Computed values

* NbCuSi2 [P4/nmm]: r2SCAN meta-GGA density 6.32 g/cm³, energy above competing phases -34 meV/atom, cohesive energy 5.37 eV/atom, states at Fermi level 0.15 per eV per atom
* Ho₃ScO₆ [R-3, No. 148]: r2SCAN meta-GGA density 7.63 g/cm³, energy above competing phases -7 meV/atom
* foordite (SnNb₂O₆): r2SCAN meta-GGA density 5.67 g/cm³, energy above competing phases -31 meV/atom, cohesive energy 6.25 eV/atom
* CdZnSe₂ [P-4m2, No. 115]: r2SCAN meta-GGA density 5.44 g/cm³, energy above competing phases 15 meV/atom, cohesive energy 2.69 eV/atom
* TmCuTe2 [R-3m]: r2SCAN meta-GGA density 5.85 g/cm³, energy above competing phases 186 meV/atom
* Gd₄AsSe₃ [I4/mmm, No. 139]: r2SCAN meta-GGA density 7.85 g/cm³, energy above competing phases 1 meV/atom, cohesive energy 5.32 eV/atom, states at Fermi level 0.44 per eV per atom
* CuNiMnO₄ [Imma, No. 74]: r2SCAN+U density 5.63 g/cm³, energy above competing phases 50 meV/atom
* Ba₂ZnN₂ [I4/mmm, No. 139]: rev-vdW-DF2 density 5.49 g/cm³, energy above competing phases -40 meV/atom